{"compound": "monoclinic Nb2Pt2Ag5Pd3", "space_group": "Cm, no. 8", "method": "rev-vdW-DF2", "calculated band gap [eV]": 0.00}